* chalcopyrite AgGaTe₂ (110) surface, 11.1 Å slab: LDA ionisation energy 5.40 eV
* RhCo4Ni2 (R3m): PBE theoretical E_g 0.00 eV
* stannite CuZn₂GaS₄, Ag incorporated on the Zn sublattice, 1/8 substitution: MACE-MPA-0 (machine-learned potential) energy of substitution 1.61 eV
* GeBiSbTe₄, two-dimensional crystal: PBEsol cell parameter a 4.217 Å, thickness between the outermost atoms 11.01 Å
* NbWO₄ (100) surface (P4̄2₁m), 9.9 Å slab: PBEsol theoretical E_g 0.00 eV
* TiNbRu₂ (P4/mmm): r2SCAN volume per atom 15.0 Å³/atom
* MoVS₄ (P6̄m2), Sb incorporated on the S sublattice (next to 3 Mo), 1/16 substitution: PBE+D3(BJ) D(E) averaged from about 0.4 eV below to about 0.4 eV above E_F 0.484 states/eV per atom, DOS spin polarization near E_F -13.47 %, net μ_spin per cell 2.064 μ_B, max. atomic spin moment m_s 0.492 μ_B
* TiTa₂NbC₄ (P2/m): PBEsol D(E) averaged from about 0.4 eV below to about 0.4 eV above E_F 0.324 states/eV per atom